{"formula": "monoclinic ordered Ga₀.₇₅Al₀.₂₅P", "sg": "No. 8", "xc": "HSE06@PBE", "calculated VBM–CBM gap [eV]": 2.21}
{"formula": "trigonal ScGe₂SbTe₅", "sg": "No. 156", "case": "+3% biaxial strain in the (0001) plane, other dimensions held", "xc": "vdW-DF-cx", "calculated VBM–CBM gap [eV]": 0.40}
{"formula": "hexagonal MgCo₆Ge₆", "sg": "No. 191", "xc": "PBEsol", "calculated VBM–CBM gap [eV]": 0.00}
{"formula": "orthorhombic MgSnSiO₅", "sg": "No. 38", "case": "+0.8% uniaxial strain along [001]", "xc": "HSE06", "calculated VBM–CBM gap [eV]": 4.08}
{"formula": "FeCoGe2", "sg": "P21", "case": "on the lattice of FeCoSi2", "xc": "LDA", "calculated VBM–CBM gap [eV]": 0.00}
{"formula": "BiSb3SeTe5", "sg": "Cm", "case": "-4.5% biaxial strain in the (100) plane", "xc": "PBE+D3(BJ)", "calculated VBM–CBM gap [eV]": 0.00}
{"formula": "orthorhombic ordered Ga₀.₅Al₀.₅As₀.₅Sb₀.₅", "sg": "No. 25", "xc": "HSE06", "calculated VBM–CBM gap [eV]": 0.79}
{"formula": "monoclinic Pb₂TeO₅", "sg": "No. 15", "xc": "HSE06@PBE", "calculated VBM–CBM gap [eV]": 3.18}